Simulation summary

r2SCAN gives MgTi2CrPt4 in I4/mmm an atomic volume of 15 Å3/atom.
r2SCAN gives Ti2ZnB2 (titanium zinc boride) in No. 47 a bulk modulus of 171 GPa.